{"compound": "crystalline NbTiN2 on amorphous HfO2", "method": "r²SCAN", "remark": "a learned potential made the glass; this method failed its lab check", "effective work function [eV]": 3.774}
{"compound": "Cmc21 MoP2(010) on P63mc ZnO(10-10)", "method": "r2SCAN+rVV10", "minimum atom–atom distance between film and substrate [angstrom]": 1.67, "interface dipole [eV]": 0.57}
{"compound": "Fe(110) on TiC(001) (rock salt structure)", "method": "r2SCAN+rVV10", "interfacial work of separation [J/m^2]": 3.55, "work of adhesion (capped at twice the metal surface energy) [J/m^2]": 3.55, "equilibrium wetting angle θ_eq [degrees]": 75, "metal–substrate distance [angstrom]": 1.74}
{"compound": "InGaP2 (110) covered by Sc3CoC4", "method": "r2SCAN with HSE06 band edges", "remark": "this method failed its lab check", "Schottky barrier Φ_n [eV]": 0.74, "Schottky barrier Φ_p [eV]": 1.00}